crystal; symmetry; functional; result
ordered InGa₀.₅Al₀.₅S₃; C2/c; r²SCAN; "field gradient Vzz (In) 9.59 ×10²¹ V/m²; field gradient's asymmetry (In) 0.13; quadrupole coupling size (In) 179 MHz; highest NQR line (In) 29.8 MHz; field gradient Vzz (Ga) -2.64 ×10²¹ V/m²; field gradient's asymmetry (Ga) 0.22"
lanthanum magnesium germanide La₁₂MgGe₅; Immm; r²SCAN; states at the Fermi level 0.86 per eV per atom
titanium tantalum aluminum carbide TiTa₃Al₂C₂; P3m1; r²SCAN; "permittivity at 633 nm (ε1) 2.0; permittivity at 633 nm (ε2) 17"
intermetallic Mg₂MoRu; P4mm; r²SCAN; mean interband ε2 from 800 to 2500 nm 27